DFT results

Crystal  Space group  Functional  Result
Rb<sub>3</sub>La<sub>3</sub>NpSe<sub>8</sub>  #166  r²SCAN+rVV10  magnitude of the La quadrupole coupling constant 29.4 MHz; maximum lanthanum nuclear quadrupole resonance (NQR) frequency 6.24 MHz
MgPuBr<sub>6</sub>  #162  r²SCAN+rVV10  magnitude of the Br quadrupole coupling constant 114 MHz; maximum bromine nuclear quadrupole resonance (NQR) frequency 61.7 MHz
La<sub>3</sub>IrIn<sub>3</sub>Ge<sub>2</sub>  #189  r2SCAN meta-GGA  magnitude of the In quadrupole coupling constant 306 MHz; maximum indium nuclear quadrupole resonance (NQR) frequency 50.7 MHz; electric field gradient V<sub>zz</sub> at Ge -13.1 ×10²¹ V/m²; EFG asymmetry parameter η at the Ge site 0.00; magnitude of the Ge quadrupole coupling constant 62.1 MHz; maximum germanium nuclear quadrupole resonance (NQR) frequency 10.3 MHz
SrNi2Cu  R-3m  r2SCAN meta-GGA  magnitude of the Ni quadrupole coupling constant 4.91 MHz; maximum nickel nuclear quadrupole resonance (NQR) frequency 2.46 MHz; electric field gradient V<sub>zz</sub> at Cu 3.62 ×10²¹ V/m²; EFG asymmetry parameter η at the Cu site 0.00; magnitude of the Cu quadrupole coupling constant 19.3 MHz; maximum copper nuclear quadrupole resonance (NQR) frequency 9.63 MHz
RbDyZnTe<sub>3</sub>  #63  r²SCAN+rVV10  magnitude of the Zn quadrupole coupling constant 7.95 MHz; maximum zinc nuclear quadrupole resonance (NQR) frequency 2.25 MHz
RbNaSnO<sub>3</sub>  #15  r2SCAN meta-GGA  magnitude of the Na quadrupole coupling constant 1.35 MHz; maximum sodium nuclear quadrupole resonance (NQR) frequency 0.677 MHz; electric field gradient V<sub>zz</sub> at Sn -9.72 ×10²¹ V/m²; EFG asymmetry parameter η at the Sn site 0.71
La2Pt4Ga3Bi  P-4m2  r2SCAN meta-GGA  magnitude of the Bi quadrupole coupling constant 283 MHz; maximum bismuth nuclear quadrupole resonance (NQR) frequency 47.2 MHz
MoCoNi  #44  r2SCAN meta-GGA  magnitude of the Co quadrupole coupling constant 58.2 MHz; maximum cobalt nuclear quadrupole resonance (NQR) frequency 12.4 MHz; electric field gradient V<sub>zz</sub> at Ni -0.76 ×10²¹ V/m²; EFG asymmetry parameter η at the Ni site 0.62; magnitude of the Ni quadrupole coupling constant 2.98 MHz; maximum nickel nuclear quadrupole resonance (NQR) frequency 1.58 MHz